HSE predicts that a neutral O-site vacancy in cubic Ra2ScPtO6 (space group Fm-3m) (cell size N_atoms = 40) has an electronic DOS in a window of about ±0.4 eV centered on the Fermi energy of 0.393 states/eV per atom.
r²SCAN gives a substitutional Cu impurity at the Mg site in tetragonal MgIn8 (space group I4/mmm) (1/4 substitution) a lattice parameter along the a axis of 9.508 angstrom, a unit cell dimension c of 5.024 angstrom, a ⟨d⟩ from the doped site to its 12 NNs of 3.194 angstrom and a volumetric strain based on volume per atom of -1.151 %.
HSE06+D3(BJ) predicts that a 2D slab of monoclinic ordered BiSbS1.5Te1.5 (space group Pm) (2-layer-thick film) has an ionization energy of 5.4 eV.
vdW-DF3-opt1 gives a substitutional Br impurity at the I site in a sheet of La2GeI2 (1/14 substitution) (remark: doubtful: the result may have an error that comes from the set-up or the analysis) an ionization energy of 5.1 eV.
GGA-PBEsol predicts that hexagonal MgPtSn (space group P-62m) has a bulk modulus K of 103 GPa.
BEEF-vdW gives a (10-10)-oriented film of chromium monogermanide (CrGe) (t ≈ 12 Å, outermost Ge atoms replaced with Pb) (remark: doubtful) a work function Φ of 4.3 eV.
LDA predicts that SnZrBr6 (space group C2/m) (remark: doubtful) has an effective mass of electrons of 0.98 m_e.
HSEsol gives a (100)-oriented film of HfPd2Au6 (about 12 Å thick, orientation given in the ordered crystal's axes, with silver in place of the outermost gold) a calculated band gap E_g of 0.0 eV.
r²SCAN gives the (001) orthorhombic ZrMoGe surface (space group Pnma) (t_film = 12.4 Å) a ⟨d_NN⟩ of 2.643 angstrom, a slab thickness d between the centres of the outermost atoms of 10.82 angstrom and a closest atom–atom distance of 2.560 angstrom.
r²SCAN predicts that a substitutional Ge impurity at the As site in tetragonal ordered Ga0.75Al0.25P0.5As0.5 (space group P-4m2) (1/8 substitution) has a lattice parameter along the a axis of 3.921 angstrom, a unit cell dimension c of 11.22 angstrom, a ⟨d⟩ from the doped site to its 4 NNs of 2.434 angstrom and a volumetric strain based on volume per atom of 0.143 %.
GGA-PBEsol gives a substitutional Cl impurity at the O site (site 3 of 3) in rhombohedral CuInO3 (space group R3m) (1/21 substitution) an electronic DOS in a window of about ±0.4 eV centered on the Fermi energy of 0.463 states/eV per atom.
r²SCAN predicts that the (001) tetragonal Ti6CN2 surface (space group P4_2/mnm) (t_film = 18.2 Å) has a work function Φ of 3.0 eV.
HISS predicts that a substitutional vanadium impurity at the Te site in a sheet of Ti2TeSe6 (1/5 substitution) has a total spin magnetic moment of the cell of 1 μB and a maximum local spin moment of 1.920 μB.
r²SCAN predicts that neutral Pt on the Mo site (site 3 of 3) in orthorhombic Mo5RuPtAl (space group Pmm2) (cell size N_atoms = 32) has a mean radial displacement of the defect's first coordination shell (positive outward) of 0.014 angstrom and a largest displacement magnitude among host-lattice atoms of 0.123 angstrom.
GGA-PBEsol gives a neutral In-on-Pt antisite (site 1 of 3) in Pt5In2 (space group Cccm) (28-atom cell, Pt-rich) an E_form of 1.3 eV.
HSE predicts that hexagonal Na3Ba3AsSb2 (space group P-62m) has a calculated band gap E_g of 1.3 eV.
r²SCAN+rVV10+SOC gives the (010) surface of Hf6CN5 (space group Cmmm) (6.8 Å film) (remark: doubtful) an electronic DOS in a window of about ±0.2 eV centered on the Fermi energy of 0.215 states/eV per atom.
rVV10 predicts that a 2D slab of orthorhombic DySI (space group Pmmn) (1-layer slab) (remark: not the ground state; doubtful: the cells may be in different spin or electronic states, so their differences needn't come from the stated change) has a cleavage energy of 0.2 J/m^2.
r²SCAN predicts that a substitutional Te impurity at the P site (site 1 of 2) in monoclinic In3PAs2 (space group Pm) (1/4 substitution) has a lattice parameter along the a axis of 7.517 angstrom, a unit-cell parameter b of 4.334 angstrom, a unit cell dimension c of 10.58 angstrom, a ⟨d⟩ from the doped site to its 4 NNs of 2.889 angstrom and a volumetric strain based on volume per atom of 4.296 %.
HSE gives the (11-20) rhombohedral Sr2P surface (space group R-3m) (t_film = 6.7 Å) an electronic DOS in a window of about ±0.2 eV centered on the Fermi energy of 0.525 states/eV per atom.
HSE predicts that monoclinic ordered In0.5Al0.5Se0.375S0.625 (space group Pm) has a directionally averaged hole effective mass (harmonic mean) of 0.578 m_e.
LDA gives the (001) cubic SrSnF6 surface (space group Fm-3m) (t_film = 8.7 Å) an ionization energy of 9.5 eV.
r²SCAN gives the (10-10) hexagonal Sr2CaAg6 surface (space group P6/mmm) (t_film = 7.1 Å) a ⟨d_NN⟩ of 2.898 angstrom, a slab thickness d between the centres of the outermost atoms of 4.650 angstrom and a closest atom–atom distance of 2.698 angstrom.
r²SCAN gives Ge substituting for Al (next to 3 P and 1 Sb) in Ga2Al2P3Sb (space group P3m1) (25% Ge) (remark: doubtful) a total spin magnetic moment of the cell of 0.281 μB and a maximum local spin moment of 0.098 μB.